Os4GeSi3 (P21), (100) surface by RPBE -> adsorption energy of C by RPBE 2.62 eV
NiZnSb(110) surface (F-43m) by RPBE -> adsorption energy of C by RPBE 3.21 eV, adsorption energy of CH3 by RPBE 1.05 eV, adsorption energy of C less that of CH3 by RPBE 2.16 eV